DFT results

crystal	space group	case	theory	remark	result
CuAu3	Pm-3m	r2SCAN structure	r2SCAN + Boltzmann transport with a constant relaxation time	this method missed its lab check on Hall coefficients for a constant mean free path	ordinary low-field Hall coefficient RH at 295 K (negative for electrons) -0.669 ×10⁻¹⁰ m³/C
YAuAl	Pnma	r2SCAN structure, axes b < a < c	LAK + Boltzmann transport with a constant relaxation time	the same calculation in r2SCAN missed its lab check on Hall coefficients for a constant mean free path; a component's sign depends on the scattering that is assumed; so anisotropic that a polycrystal's value can lie far from the mean	ordinary Hall coefficient for B ∥ a and ωcτ ≪ 1 at 295 K (RH < 0 for electrons) 6.87 ×10⁻¹⁰ m³/C; weak-field ordinary Hall coefficient at 295 K with the magnetic field along the b axis 1.20 ×10⁻¹⁰ m³/C; RH (ordinary, B → 0, B ∥ c, T = 295 K, negative if electron-like) 3.25 ×10⁻¹⁰ m³/C; direction-averaged ordinary low-field Hall coefficient RH at 295 K (negative for electrons) 3.77 ×10⁻¹⁰ m³/C
La7Ni16	I-42m	relaxed using the r2SCAN functional	r2SCAN + Boltzmann transport with a constant mean free path	this method missed its lab check	ordinary Hall coefficient for B ∥ a and ωcτ ≪ 1 at 295 K (RH < 0 for electrons) 3.93 ×10⁻¹⁰ m³/C; RH (ordinary, B → 0, B ∥ c, T = 295 K, negative if electron-like) 2.26 ×10⁻¹⁰ m³/C; direction-averaged ordinary low-field Hall coefficient RH at 295 K (negative for electrons) 3.37 ×10⁻¹⁰ m³/C
B2 LuZn	-	relaxed using the r2SCAN functional	HSE06 + Boltzmann transport with a constant relaxation time	the same calculation in r2SCAN missed its lab check on Hall coefficients for a constant mean free path; the mean Hall coefficient's sign depends on the scattering that is assumed	ordinary low-field Hall coefficient RH at 295 K (negative for electrons) 0.756 ×10⁻¹⁰ m³/C
ZrGa2	Cmmm	after r2SCAN structural relaxation, unit cell with a < c < b	r2SCAN + Boltzmann transport with a constant relaxation time	this method missed its lab check on Hall coefficients for a constant mean free path; a component's sign depends on the scattering that is assumed	ordinary Hall coefficient for B ∥ a and ωcτ ≪ 1 at 295 K (RH < 0 for electrons) -3.50 ×10⁻¹⁰ m³/C; weak-field ordinary Hall coefficient at 295 K with the magnetic field along the b axis 2.57 ×10⁻¹⁰ m³/C; RH (ordinary, B → 0, B ∥ c, T = 295 K, negative if electron-like) 2.71 ×10⁻¹⁰ m³/C; direction-averaged ordinary low-field Hall coefficient RH at 295 K (negative for electrons) 0.594 ×10⁻¹⁰ m³/C
ZrGa	I41/amd	r2SCAN structure	r2SCAN + Boltzmann transport with a constant mean free path	this method missed its lab check; the mean Hall coefficient's sign depends on the scattering that is assumed; the bands' parts of the mean Hall coefficient nearly cancel, so unequal scattering could change even its sign; so anisotropic that a polycrystal's value can lie far from the mean	ordinary Hall coefficient for B ∥ a and ωcτ ≪ 1 at 295 K (RH < 0 for electrons) -0.198 ×10⁻¹⁰ m³/C; RH (ordinary, B → 0, B ∥ c, T = 295 K, negative if electron-like) 0.195 ×10⁻¹⁰ m³/C; direction-averaged ordinary low-field Hall coefficient RH at 295 K (negative for electrons) -0.067 ×10⁻¹⁰ m³/C
LaRh3	P6_3/mmc	relaxed using the r2SCAN functional	PBEsol + Boltzmann transport with a constant mean free path	the same calculation in r2SCAN missed its lab check	ordinary Hall coefficient for B ∥ a and ωcτ ≪ 1 at 295 K (RH < 0 for electrons) -2.46 ×10⁻¹⁰ m³/C; RH (ordinary, B → 0, B ∥ c, T = 295 K, negative if electron-like) 2.68 ×10⁻¹⁰ m³/C; direction-averaged ordinary low-field Hall coefficient RH at 295 K (negative for electrons) -0.745 ×10⁻¹⁰ m³/C
SrPd2Bi2	P4/nmm	relaxed using the r2SCAN functional	HSE06 + Boltzmann transport with a constant relaxation time	the same calculation in r2SCAN missed its lab check on Hall coefficients for a constant mean free path; without dispersion, so weakly bound layers or chains may lie too far apart; a component's sign depends on the scattering that is assumed; so anisotropic that a polycrystal's value can lie far from the mean	ordinary Hall coefficient for B ∥ a and ωcτ ≪ 1 at 295 K (RH < 0 for electrons) 3.35 ×10⁻¹⁰ m³/C; RH (ordinary, B → 0, B ∥ c, T = 295 K, negative if electron-like) -0.590 ×10⁻¹⁰ m³/C; direction-averaged ordinary low-field Hall coefficient RH at 295 K (negative for electrons) 2.04 ×10⁻¹⁰ m³/C
Chevrel-type CdMo6S8	-	relaxed using the r2SCAN functional	r2SCAN + SOC + Boltzmann transport with a constant relaxation time	the same calculation in r2SCAN missed its lab check on Hall coefficients for a constant mean free path	ordinary Hall coefficient for B ∥ a and ωcτ ≪ 1 at 295 K (RH < 0 for electrons) 0.760 ×10⁻¹⁰ m³/C; RH (ordinary, B → 0, B ∥ c, T = 295 K, negative if electron-like) -8.72 ×10⁻¹⁰ m³/C; direction-averaged ordinary low-field Hall coefficient RH at 295 K (negative for electrons) -2.40 ×10⁻¹⁰ m³/C
Lu2Pd2In	P4/mbm	relaxed using the r2SCAN functional	PBEsol + Boltzmann transport with a constant mean free path	the same calculation in r2SCAN missed its lab check	ordinary Hall coefficient for B ∥ a and ωcτ ≪ 1 at 295 K (RH < 0 for electrons) -0.311 ×10⁻¹⁰ m³/C; RH (ordinary, B → 0, B ∥ c, T = 295 K, negative if electron-like) -1.16 ×10⁻¹⁰ m³/C; direction-averaged ordinary low-field Hall coefficient RH at 295 K (negative for electrons) -0.594 ×10⁻¹⁰ m³/C
Pd2In3	P-3m1	relaxed using the r2SCAN functional	PBEsol + Boltzmann transport with a constant relaxation time	the same calculation in r2SCAN missed its lab check on Hall coefficients for a constant mean free path	ordinary Hall coefficient for B ∥ a and ωcτ ≪ 1 at 295 K (RH < 0 for electrons) 2.52 ×10⁻¹⁰ m³/C; RH (ordinary, B → 0, B ∥ c, T = 295 K, negative if electron-like) 3.55 ×10⁻¹⁰ m³/C; direction-averaged ordinary low-field Hall coefficient RH at 295 K (negative for electrons) 2.86 ×10⁻¹⁰ m³/C
face-centered cubic Tl	-	relaxed using the r2SCAN functional	LAK + Boltzmann transport with a constant relaxation time	the same calculation in r2SCAN missed its lab check on Hall coefficients for a constant mean free path; the lattice has imaginary phonons at 295 K in one or more functionals	ordinary low-field Hall coefficient RH at 295 K (negative for electrons) 0.036 ×10⁻¹⁰ m³/C
CsCl-type MgTl	-	relaxed using the r2SCAN functional	LAK + Boltzmann transport with a constant mean free path	the same calculation in r2SCAN missed its lab check	ordinary low-field Hall coefficient RH at 295 K (negative for electrons) -0.762 ×10⁻¹⁰ m³/C
LaNiGa	P2_1/c	r2SCAN-optimized geometry with lattice parameters a < b < c	LAK + Boltzmann transport with a constant mean free path	the same calculation in r2SCAN missed its lab check	direction-averaged ordinary low-field Hall coefficient RH at 295 K (negative for electrons) 0.509 ×10⁻¹⁰ m³/C
β1-NiZn	-	relaxed using the r2SCAN functional	LAK + Boltzmann transport with a constant mean free path	the same calculation in r2SCAN missed its lab check; so anisotropic that a polycrystal's value can lie far from the mean	ordinary Hall coefficient for B ∥ a and ωcτ ≪ 1 at 295 K (RH < 0 for electrons) -0.266 ×10⁻¹⁰ m³/C; RH (ordinary, B → 0, B ∥ c, T = 295 K, negative if electron-like) 1.20 ×10⁻¹⁰ m³/C; direction-averaged ordinary low-field Hall coefficient RH at 295 K (negative for electrons) 0.224 ×10⁻¹⁰ m³/C
Nb2Te3	C2/m	crystal structure from r²SCAN, cell edges b, c, a in order of increasing length	PBEsol + Boltzmann transport with a constant mean free path	the same calculation in r2SCAN missed its lab check; without dispersion, so weakly bound layers or chains may lie too far apart; the mean Hall coefficient's sign depends on the scattering that is assumed; so anisotropic that a polycrystal's value can lie far from the mean	direction-averaged ordinary low-field Hall coefficient RH at 295 K (negative for electrons) 4.30 ×10⁻¹⁰ m³/C
Nb5Ga3	I4/mcm	relaxed using the r2SCAN functional	HSE06 + Boltzmann transport with a constant mean free path	the same calculation in r2SCAN missed its lab check; a component's sign depends on the scattering that is assumed; may not be converged; so anisotropic that a polycrystal's value can lie far from the mean	ordinary Hall coefficient for B ∥ a and ωcτ ≪ 1 at 295 K (RH < 0 for electrons) 2.50 ×10⁻¹⁰ m³/C; RH (ordinary, B → 0, B ∥ c, T = 295 K, negative if electron-like) 0.474 ×10⁻¹⁰ m³/C; direction-averaged ordinary low-field Hall coefficient RH at 295 K (negative for electrons) 1.82 ×10⁻¹⁰ m³/C
LaRu2P2	I4/mmm	relaxed using the r2SCAN functional	HSE06 + Boltzmann transport with a constant relaxation time	the same calculation in r2SCAN missed its lab check on Hall coefficients for a constant mean free path	ordinary Hall coefficient for B ∥ a and ωcτ ≪ 1 at 295 K (RH < 0 for electrons) 2.31 ×10⁻¹⁰ m³/C; RH (ordinary, B → 0, B ∥ c, T = 295 K, negative if electron-like) -4.70 ×10⁻¹⁰ m³/C; direction-averaged ordinary low-field Hall coefficient RH at 295 K (negative for electrons) -0.024 ×10⁻¹⁰ m³/C
β′-MgAg	-	relaxed using the r2SCAN functional	LAK + Boltzmann transport with a constant mean free path	the same calculation in r2SCAN missed its lab check	ordinary low-field Hall coefficient RH at 295 K (negative for electrons) 0.578 ×10⁻¹⁰ m³/C
ThSi2-type BaGe2	-	relaxed using the r2SCAN functional	r2SCAN + SOC + Boltzmann transport with a constant relaxation time	the same calculation in r2SCAN missed its lab check on Hall coefficients for a constant mean free path	ordinary Hall coefficient for B ∥ a and ωcτ ≪ 1 at 295 K (RH < 0 for electrons) 6.42 ×10⁻¹⁰ m³/C; RH (ordinary, B → 0, B ∥ c, T = 295 K, negative if electron-like) 4.38 ×10⁻¹⁰ m³/C; direction-averaged ordinary low-field Hall coefficient RH at 295 K (negative for electrons) 5.74 ×10⁻¹⁰ m³/C
CuS2	Pnnm	r2SCAN-relaxed structure, c < a < b	PBEsol + Boltzmann transport with a constant mean free path	the same calculation in r2SCAN missed its lab check	ordinary Hall coefficient for B ∥ a and ωcτ ≪ 1 at 295 K (RH < 0 for electrons) 1.10 ×10⁻¹⁰ m³/C; weak-field ordinary Hall coefficient at 295 K with the magnetic field along the b axis 1.73 ×10⁻¹⁰ m³/C; RH (ordinary, B → 0, B ∥ c, T = 295 K, negative if electron-like) 2.27 ×10⁻¹⁰ m³/C; direction-averaged ordinary low-field Hall coefficient RH at 295 K (negative for electrons) 1.70 ×10⁻¹⁰ m³/C
ScAgGe	P-62m	relaxed using the r2SCAN functional	LAK + Boltzmann transport with a constant relaxation time	the same calculation in r2SCAN missed its lab check on Hall coefficients for a constant mean free path; the mean Hall coefficient's sign depends on the scattering that is assumed; so anisotropic that a polycrystal's value can lie far from the mean	ordinary Hall coefficient for B ∥ a and ωcτ ≪ 1 at 295 K (RH < 0 for electrons) -16.2 ×10⁻¹⁰ m³/C; RH (ordinary, B → 0, B ∥ c, T = 295 K, negative if electron-like) 75.4 ×10⁻¹⁰ m³/C; direction-averaged ordinary low-field Hall coefficient RH at 295 K (negative for electrons) 14.4 ×10⁻¹⁰ m³/C
Ca5Cu2Cd	I4/mcm	relaxed using the r2SCAN functional	r2SCAN + SOC + Boltzmann transport with a constant mean free path	the same calculation in r2SCAN missed its lab check; a component's sign depends on the scattering that is assumed	ordinary Hall coefficient for B ∥ a and ωcτ ≪ 1 at 295 K (RH < 0 for electrons) -0.723 ×10⁻¹⁰ m³/C; RH (ordinary, B → 0, B ∥ c, T = 295 K, negative if electron-like) -0.190 ×10⁻¹⁰ m³/C; direction-averaged ordinary low-field Hall coefficient RH at 295 K (negative for electrons) -0.545 ×10⁻¹⁰ m³/C
Y4Rh9Si5	R-3m	relaxed using the r2SCAN functional	r2SCAN + SOC + Boltzmann transport with a constant mean free path	the same calculation in r2SCAN missed its lab check; so anisotropic that a polycrystal's value can lie far from the mean	ordinary Hall coefficient for B ∥ a and ωcτ ≪ 1 at 295 K (RH < 0 for electrons) 3.41 ×10⁻¹⁰ m³/C; RH (ordinary, B → 0, B ∥ c, T = 295 K, negative if electron-like) 8.31 ×10⁻¹⁰ m³/C; direction-averaged ordinary low-field Hall coefficient RH at 295 K (negative for electrons) 5.04 ×10⁻¹⁰ m³/C